DFT results

According to r²SCAN, LaRhN in P42/mmc has a 450 nm reflectance of 38 %, a 550 nm reflectance of 54 %, a 633 nm reflectance of 55 % and a 650 nm reflectance of 55 %.

At the r²SCAN level, La2Sn in #139 shows a 450 nm reflectance of 57 %, a 550 nm reflectance of 54 %, a 633 nm reflectance of 55 % and a 650 nm reflectance of 55 %.

According to r²SCAN, Sc6P3Se2S in #12 has a 450 nm reflectance of 31 %, a 550 nm reflectance of 27 %, a 633 nm reflectance of 24 % and a 650 nm reflectance of 23 %.

According to r²SCAN, Mg4Pt15Sn in #123 has a 450 nm reflectance of 65 %, a 550 nm reflectance of 64 %, a 633 nm reflectance of 64 % and a 650 nm reflectance of 64 %.

According to r²SCAN, Ag2Zn7Al2 in #12 has a 450 nm reflectance of 77 %, a 550 nm reflectance of 75 %, a 633 nm reflectance of 75 % and a 650 nm reflectance of 75 %.

At the r²SCAN level, YSn3 in Cmcm shows a 450 nm reflectance of 58 %, a 550 nm reflectance of 64 %, a 633 nm reflectance of 67 % and a 650 nm reflectance of 68 %.

At the r2SCAN+rVV10 level, InTe5 in Cm shows a 450 nm reflectance of 79 %, a 550 nm reflectance of 77 %, a 633 nm reflectance of 76 % and a 650 nm reflectance of 75 %.

According to r²SCAN, ordered Ta1.5Nb0.5W in #123 has a 450 nm reflectance of 49 %, a 550 nm reflectance of 49 %, a 633 nm reflectance of 55 % and a 650 nm reflectance of 56 %.